{"formula": "aq. reaction yielding NH3 + Si(NHSiH3)3(OP(O)(OH)2) from Si(NH2)(NHSiH3)3 + H3PO4", "case": "undissociated molecules at 1 mol/L in pure water, no explicit solvent", "xc": "PBE0-D3(BJ)/SMD//B3LYP-D4", "remark": "checked against only a few measurements", "ΔG of reaction (25 °C) [kJ/mol]": -39.7}
{"formula": "single Ru atom adsorbed on a pseudomorphic Cu bilayer on Co(0001)", "xc": "r²SCAN+rVV10", "remark": "this method missed its lab check on metal adatoms; the added element's arrangement is assumed", "adatom adsorption energy, E_ads = E(slab+atom) − E(slab) − E(atom) [eV]": -3.519}
{"formula": "amorphous SiO2 with a methylated surface, used as a model of SiOCH, having 2.8 Si-CH3 and 1.4 OH per square nanometer", "case": "reaction Mo(CO)6 → Mo(CO)5* + CO, 1.45 nm² cell, gas at 10 Pa", "xc": "transition-state theory on HSE06-D3(BJ)//r²SCAN+rVV10", "remark": "r2SCAN+rVV10 missed its lab check on sticking probabilities; one patch of a glass that a learned potential made; the slab may have a lower form", "activation energy for reaction out of the adsorbed state from the Arrhenius equation at 250 °C [eV]": 1.33, "log10 of the surface reaction rate constant relative to the adsorbed state, k in s⁻¹, T = 250 °C": 0.8, "log10(k_−1/s⁻¹) for the reverse step at 250 °C": 10.1, "lg of the reactive collision probability at the surface at 250 °C": -10.4}
{"formula": "gas-phase reaction SiCl3(iPr-amd) → SiCl3 + iPr-amd", "case": "iPr-amd: N,N'-diisopropylacetamidinato", "xc": "PBE0-D3(BJ)", "remark": "not checked against measurements", "bond dissociation energy at 298 K (as an enthalpy) [kJ/mol]": 401.5, "ΔS_rxn at 298 K and 1 bar [J/(mol K)]": 218}
{"formula": "gaseous AlMe2", "case": "name: dimethylaluminium", "xc": "ωB97X-D3(BJ)", "aluminum–carbon distance (centre to ligand) [Å]": 1.971, "angle between two Al–C bonds [°]": 117}
{"formula": "Ru(0001) (clean surface)", "case": "reaction CoCp(CO)2 → Co(C5H5)(CO)* + CO* (CoCp(CO)2 = dicarbonyl(cyclopentadienyl)cobalt) at a full inhibitor layer of butanethiol (bound by BuSH → C4H9S* + ½ H2; 5.7 per nm²), 1.57 nm² cell", "xc": "r²SCAN+rVV10", "remark": "a spectator ligand has slipped on or left its metal; the inhibitors move aside, over an unknown barrier", "d(Co–C) of the reacting pair at the TS [Å]": 2.04, "d(Co–Ru) of the reacting pair at the TS [Å]": 2.43, "d(C–Ru) of the reacting pair at the TS [Å]": 2.04}
{"formula": "4H-SiC", "case": "W atom occupying a Si lattice site, 4H polytype, charge +1, spin 1/2, on the quasi-cubic site of Si, about Cs symmetry, nucleus: Si with 4 C at 1.87 to 1.88 Å, 3.14 Å from the atom with the most spin, mean of 2 alike", "xc": "DD-PBE0 on HSE06 geometries", "remark": "the isotropic part lacks core polarization", "²⁹Si isotropic hyperfine coupling constant [MHz]": -58.1, "anisotropic HF interaction constant b for ²⁹Si (defined by A∥ = a + 2b) [MHz]": -3.92}
{"formula": "gas-phase reaction TiH4 → TiH3 + H", "xc": "ωB97M(2)//PBE0-D3(BJ)", "remark": "not checked against measurements", "bond dissociation energy at 298 K (as an enthalpy) [kJ/mol]": 223.3}
{"formula": "conversion of the SiIOC(CH3)(CHC(CH3)(O)) adsorbate to acetylacetonate and SiI adspecies at the Si-terminated (011) face of PtSi (Miller indices for a unit cell with b < a < c)", "case": "acac: acetylacetonate", "xc": "optB88-vdW//rev-vdW-DF2", "remark": "the same calculation in rev-vdW-DF2 missed its lab check; a much lower path may exist", "activation energy from the adsorbed reactant [eV]": 1.61}
{"formula": "RhAl(s) formation via Rh(CH2CHCH2)3(g) + 3 AlH(CH3)2(g) → RhAl(s) + 2 Al(CH3)3(g) + 3 CH3CHCH2(g)", "xc": "r²SCAN+rVV10//rev-vdW-DF2", "remark": "this method missed its lab check, putting depositions too far uphill", "reaction energy (electronic) [eV]": -5.81, "reaction free energy at 200 °C with each gas at 1 bar [eV]": -6.34, "reaction free energy at 300 °C with each gas at 1 bar [eV]": -6.51, "reaction free energy at 400 °C with each gas at 1 bar [eV]": -6.66}
{"formula": "gas-phase ion-pair formation e⁻ + ZrCp(NMe2) → ZrCp⁺ + NMe2⁻ + e⁻", "xc": "r²SCAN-D4//ωB97X-D3(BJ)", "remark": "not checked against measurements", "thermochemical onset at 0 K [eV]": 8.70}
{"formula": "clean TiN(100)", "case": "Hf atom (bonded to 4 I, and to N of the surface) of intact adsorbed HfI4, coverage 0.86 per nm²", "xc": "r²SCAN+rVV10", "d(Hf–I) [Å]": 2.83, "Hf–N bond length to the surface [Å]": 2.05, "z coordinate relative to the highest non-hydrogen atom of the slab without adsorbate [Å]": 2.2}